Computed values

Within RPBE//rev-vdW-DF2, the reaction Ir(cyclo[CH2CHCHCHCHCH])(MeCp)* → Ir(MeCp)* + cyclo[CH2CHCHCHCHCH]* on Ir(100) (remark: a bond is so stretched that an adsorbate may be little more than its pieces; an adsorbate's ring lies on the surface, and has nearly left its metal; the barrier may be too low, as DFT didn't follow the whole path) is found to have a forward activation barrier from the adsorbed reactant of 0.37 eV.

perovskite BaZrO3 with 1 Ga for Zr and 1 Nb for Zr in 8 formula units (lowest arrangement found, stress-free, space group C2/m) was studied in r2SCAN+rVV10 (remark: not checked against measurements; its symmetry isn't settled), where its Zr effective coordination number equals 6, its maximum displacement d_max of Zr from its ideal site equals 0.00 angstrom, its mean niobium–ligand distance equals 2.003 angstrom, its minimum bond length around Nb equals 1.991 angstrom, its Nb effective coordination number equals 6 and its maximum displacement d_max of Nb from its ideal site equals 0.00 angstrom.